Calculated properties

When α-cristobalite SiO2(101) with 4.9 Si-H per nm² is calculated with HSE06//r²SCAN+rVV10 (remark: a thin slab's edges, which may be those of its other face), the valence band maximum relative to the vacuum level is -8.93 eV.
We ran LC-ωPBE-D3(BJ)/SMD//B3LYP-D4 on the aqueous cleavage of the B-N bond of B(OH)2-NHB(NH2)2 (a cluster model of boron nitride) by HF with H3O⁺ (3 further explicit waters, etchant at 1 mol/L, its parts already together, associative path) (remark: this method missed its lab check) and found that its Gibbs energy barrier at 25 °C (largest rise from the reactants or any minimum reached first) is 40.4 kJ/mol and its log10 of the Eyring rate per bond in s⁻¹ (25 °C, 1 mol/L of preassociated etchant) is 5.7.
We ran RPBE on r²SCAN+rVV10 geometries on a shorted metal-ferroelectric-metal structure of Pca2_1 Hf0.5Zr0.5O2(001) with Ti-terminated TiN(111) as top and bottom electrodes (8 cation planes thick, ordered alloy, rock-salt TiN strained to fit the film, abrupt single-domain model, polarization counted from cubic fluorite) (remark: not checked against measurements; the film became distorted at an interface) and found that its out-of-plane electric field in the film (negative if it opposes the polarization) is -1.7 MV/cm.
We ran r²SCAN-D4//ωB97X-D3(BJ) on the gas-phase dissociative ionization e⁻ + TaCl3(NMe2) → TaCl3 + NMe2⁺ + 2 e⁻ (remark: not checked against measurements; a ground state's spin is unsure; the ion is taken intact, though it has a lower isomer) and found that its thermochemical threshold energy at 0 K is 12.29 eV.
We ran rev-vdW-DF2 on gaseous Ta(C5H15N2Si)2(C6F5N)Cl (C5H15N2Si has SMILES CN(C)[N-][Si](C)(C)C, C6F5N has SMILES [N-2]c1c(F)c(F)c(F)c(F)c1F) (from the crystal with space group P21/c, 4 formula units per primitive cell) and found that its dipole moment is 9.03 D, its mean Ta-Cl bond length is 2.379 Å and its mean Ta-N bond length is 2.085 Å.
When one NH3 molecule in amorphous Si4O5N2 is calculated with r²SCAN+rVV10 (remark: not checked against measurements; a learned potential made the glass; in some cells a lower path may be missing, or one of the path's saddles is unconfirmed, so the barrier may be too low), the barrier to permeation (highest point of the easiest path through the glass, relative to the free gas, median over 5 cells) is 0.91 eV, the barrier to permeation with zero-point energy (highest point of the easiest path through the glass, relative to the free gas, median over 5 cells) is 1.09 eV, the barrier to diffusion (highest point of the easiest path through the glass, relative to the lowest site, median over 5 cells) is 2.09 eV and the barrier to diffusion with zero-point energy (highest point of the easiest path through the glass, relative to the lowest site, median over 5 cells) is 2.11 eV.
When a substitutional Ti impurity at the Si site (Ti_{Si}) in 4H-silicon carbide (P6_3mc, No. 186) (4H polytype, charge -1, spin 1/2, on the quasi-cubic site of Si, about C1 symmetry, nucleus: Si with 4 C at 1.83 to 1.90 Å, 3.08 Å from the atom with the most spin, mean of 2 alike) is calculated with DFT-HSE06 (remark: not fully relaxed; sensitive to the k-mesh), the net spin on the atom (in its Voronoi cell) is 0.008 electrons, the net s spin on the atom (in its PAW sphere) is 0.003 electrons and the net p spin on the atom (in its PAW sphere) is 0.003 electrons.
We ran HSE06 on r²SCAN+rVV10 geometries on anatase TiO2:Sn (5 Sn_Ti per 8 f.u.) (one quasi-random cell, stress-free, space group P2) (remark: not checked against measurements) and found that its calculated band gap is 4.65 eV.
When CH3N(CH3)CH2C(CH2)O* ⟶ CH3N(CH3)CHC(CH2)O* + H* at the Ni-terminated (100) facet of δ-phase Ni2Si (lattice constants b < a < c) is calculated with harmonic transition-state theory on optB88-vdW//rev-vdW-DF2 (remark: the same calculation in rev-vdW-DF2 missed its lab check on barriers), the log10 of the forward rate constant in s⁻¹ (200 °C) is 3.7, the log10 of the forward rate constant in s⁻¹ (300 °C) is 5.7, the log10 of the forward rate constant in s⁻¹ (400 °C) is 7.0 and the log10 of the backward rate constant in s⁻¹ (300 °C, per site at unit coverages) is 8.1.
We ran r²SCAN+rVV10//rev-vdW-DF2 on the molybdenum (110) surface with adsorbed (CH3)3CN (1.75 nm² cell) (remark: not checked against measurements; the surface itself rearranges; a forced packing, past saturation) and found that its mean formation energy per adsorbate (4.6 per nm², against CH4(g), NH3(g) and H2(g)) is 2.12 eV and its mean formation energy per adsorbate (5.1 per nm², against CH4(g), NH3(g) and H2(g)) is 2.73 eV.
We ran scalar-relativistic CCSD(T) on an isolated pair of neutral Na and Re atoms (lowest electronic state found, classical scattering by the repulsive part of the potential, by centre-of-mass energy) (remark: not checked against measurements; less sure, as one determinant describes the pair poorly) and found that its momentum-transfer cross section (at 100 eV) is 3.63 Å², its momentum-transfer cross section (at 300 eV) is 2.13 Å², its momentum-transfer cross section (at 1000 eV) is 1.10 Å² and its momentum-transfer cross section (at 3000 eV) is 0.552 Å².
When the first transition state in the aqueous cleavage of the Ta-N bond of TaO(OH)2-NHTaO(OH)2 (a cluster model of the oxidised surface of a nitride of Ta) by H2O2 (keeping its O-O bond) (3 further explicit waters, etchant at 1 mol/L, a path on which the metal first binds the new group; at this point: Ta-O forms) is calculated with ωB97M-V/SMD//B3LYP-D4, the Ta-N Wiberg bond order (bond to the leaving group) is 0.41, the intrinsic atomic orbital charge on the central Ta is 1.91 e, the intrinsic atomic orbital charge on the leaving N is -0.96 e and the Ta-O Wiberg bond order (forming bond) is 0.04.
When a wurtzite GaN (10-10) slab model (space group P63mc, 2 cation layers, no substrate) (bare) is calculated with r²SCAN+rVV10 (remark: not checked against measurements; the film left that phase as it relaxed, and what it became depends on the search), the excess stress per face along the cell's 3.19 Å edge (positive if tensile) is -2.85 N/m, the excess stress per face perpendicular to the cell's 3.19 Å edge (positive if tensile) is -5.01 N/m and the magnitude of the shear excess stress per face along the cell's 3.19 Å edge is 0.00 N/m.
We ran a collision-limit estimate on ωB97M-V//PBE0-D3(BJ) on the gas-phase reaction Zr(CF3)(NMe2)3 → Zr(CF3)(NMe2)2 + NMe2 (remark: not checked against measurements; a species has a lower, rearranged form) and found that its log10 of an upper bound on the high-pressure rate constant in s⁻¹ (200 °C) is -21.6, its log10 of an upper bound on the high-pressure rate constant in s⁻¹ (300 °C) is -14.3 and its log10 of an upper bound on the high-pressure rate constant in s⁻¹ (400 °C) is -9.2.
We ran rev-vdW-DF2//r²SCAN+rVV10 on the reaction BuCCH → C6H10* (in which the surface's Si-N bond parts; BuCCH = 1-hexyne) on amorphous Si3N4 with 4.3×10¹⁴ cm⁻² NH2 and 4.3×10¹⁴ cm⁻² NH (1.16 nm² cell) (remark: r2SCAN+rVV10 missed its lab check on barriers; its edge-sharing tetrahedra may be unusually reactive; one patch of a glass that a learned potential made; the slab has a lower form) and found that its activation barrier (from the adsorbed state) is 2.15 eV and its transition-state energy (relative to the separated reactants) is 1.44 eV.
When the reaction HCOOH* → COOH* + H* on W(110) is calculated with harmonic transition-state theory on rev-vdW-DF2 (remark: this method missed its lab check on barriers), the log10 of the forward rate constant in s⁻¹ (200 °C) is 9.6, the log10 of the forward rate constant in s⁻¹ (300 °C) is 10.3, the log10 of the forward rate constant in s⁻¹ (400 °C) is 10.9, the log10 of the backward rate constant in s⁻¹ (300 °C, per site at unit coverages) is 5.0 and the log10 of the reaction probability per collision from the gas (300 °C) is 0.0.
We ran r²SCAN+rVV10 on dicobalt hexacarbonyl tert-butylacetylene adsorbed on TiN(111), with a full layer of O in the places of the next N (coverage 0.68 per nm², intact) (remark: an idealized termination) and found that its deformation energy of the surface is 0.01 eV, its deformation energy of the adsorbate is 0.02 eV, its interaction energy of the deformed adsorbate and surface is -0.83 eV and its nonlocal dispersion term of the adsorption energy is -0.72 eV.
When a free-standing 1.82 nm thick (111) film of IrAl (Pm-3m) (21 atomic layers, both faces Al-terminated) is calculated with PBEsol on rescaled r²SCAN geometries, the density of states at the Fermi level is 0.213 states/(eV atom).
When the splitting of an adsorbed C2H2 molecule into 2 CH adspecies on Ir(111) is calculated with RPBE//rev-vdW-DF2 (remark: not checked against measurements), the reaction energy (each species adsorbed separately) is -0.58 eV.
When the first transition state in the aqueous oxidation of the Ge-Si bond of Ge(SiH3)F2-SiH3 (a cluster model of SiGe) by peracetic acid (3 further explicit waters, etchant at 1 mol/L, multistep oxidation; at this point: Si-O forms and H transfer) is calculated with B3LYP-D4/C-PCM, the Ge-Si distance (bond to the leaving group) is 2.519 Å and the magnitude of the imaginary frequency is 492 cm-1.
When regular Al-O bond near the a-Al2O3/a-In3GaZn2O8 interface (2.8 Å into the amorphous Al2O3 from interface 2, total charge 0, reaction: Al-O + H2 → Al-H + H-O) is calculated with RPBE + transition-state theory with a kT/h prefactor (remark: one path at one site in one model; not checked against measurements), the log10 of the zero-point-corrected forward rate per second (at 125 °C) is 3.4 and the log10 of the zero-point-corrected forward rate per second (at 400 °C) is 7.5.
When the production of NH2⁻ plus GeH(NH2) by dissociative attachment of a free electron to vapor-phase GeH(NH2)2 is calculated with B2GP-PLYP-D3(BJ)//ωB97X-D3(BJ) (remark: not checked against measurements), the thermochemical threshold energy at 0 K is 1.20 eV.
We ran HISS on interstitial fluorine in amorphous indium gallium zinc oxide (In:Ga:Zn = 3:2:1) (mean over sites, Fermi level at the conduction band minimum, against ½F2) (remark: a learned potential made the glass; not checked against measurements) and found that its formation energy (charge -1) is -3.64 eV.
We ran r²SCAN+rVV10 on cation-deficient wurtzite GaN with 4.17% of cation sites vacant to compensate Ge on 12.5% of cation sites (stress-free, one quasi-random Ga40Ge6N48 cell) and found that its mean Born effective charge of Ga (perpendicular to c) is 2.65 e, its mean Born effective charge of Ga (along c) is 2.78 e, its mean Born effective charge of Ge (perpendicular to c) is 3.11 e, its mean Born effective charge of Ge (along c) is 3.26 e, its mean Born effective charge of N (perpendicular to c) is -2.60 e and its mean Born effective charge of N (along c) is -2.72 e.
We ran ωB97M-V//ωB97X-D3(BJ) on anion dissociation (CFI⁻ → CI + F⁻, gas phase) (remark: not checked against measurements) and found that its dissociation energy at 0 K is 3.28 eV.
When CH3C(O)CHC(CH2)O* → CH3C(CH)O* + CH2CO* on Si-terminated RhSi(011) (MnP type, lattice parameters b < a < c) is calculated with RPBE//rev-vdW-DF2, the activation barrier from the adsorbed reactant is 1.23 eV.
When the reaction Si2H5* + H* → SiH2* + SiH4(g) (elimination from an adsorbed fragment; the group's SiH3 leaves with the other site's H) at two neighbouring atoms of a step's edge (Si-Si2H5 and Si-H) on otherwise H-passivated Si(001)-2×1 surface with non-rebonded SB steps (4.73 nm² cell) is calculated with transition-state theory on HSE06-D3(BJ)//r²SCAN+rVV10 (remark: not checked against measurements), the log10 of the rate constant of crossing the barrier in s⁻¹ (400 °C) is -6.3, the log10 of the rate constant of crossing the barrier in s⁻¹ (600 °C) is -1.8, the log10 of the rate constant of crossing the barrier in s⁻¹ (800 °C) is 1.0 and the log10 of the rate constant of crossing the barrier in s⁻¹ (1000 °C) is 3.0.
We ran r²SCAN+rVV10 on tetragonal (P42/nmc) HfO2 with Y on 12.5% of the cation sites and compensating vacancies on 3.12% of the O sites, with the dopants filling adjacent cation planes in turn, normal to the polar phase's a axis (stress-free, Hf28Y4O62 cell) (remark: the tetragonal cell is distorted, and is tetragonal only on average) and found that its volume per cation site is 33.46 Å³.
When a 3-atom Co cluster on bare monoclinic HfO2(-111) (unreacted with the surface) is calculated with DFT-PBEsol (remark: the same calculation in r2SCAN+rVV10 missed its lab check; the heaped form may be barely stable, or a saddle), the energy of the heaped or upright form less the flat-lying form is 0.39 eV.
We ran scalar-relativistic r²SCAN on an isolated Zn⁰–Ge⁰ atom pair (lowest electronic state found, spin-unrestricted) and found that its net number of unpaired spins (2 Å apart) is 2 and its net number of unpaired spins (2.2 Å apart) is 2.
When gaseous PtHMe3 (name: hydridotrimethylplatinum) is calculated with binary-encounter-Bethe (BEB) theory on Hartree-Fock orbitals with an ωB97M-V threshold (remark: not checked against measurements; Hartree-Fock's electronic state may differ from DFT's), the peak total electron-impact ionization cross section is 15.4 Å² and the electron energy at the peak of the ionization cross section is 74 eV.
When the SiH2(NH2)–NHSiH3 + H3PO4 reaction in water (Si–N cleavage, cluster model of H-rich nitride or polysilazane) (3 further explicit waters, etchant at 1 mol/L, associative path) is calculated with LC-ωPBE-D3(BJ)/SMD//B3LYP-D4 (remark: this method missed its lab check; no saddle was found, so a constrained structure stands in for it), the Gibbs energy of the third transition state relative to the separated reactants (Si-N breaks, 25 °C) is -10.1 kJ/mol.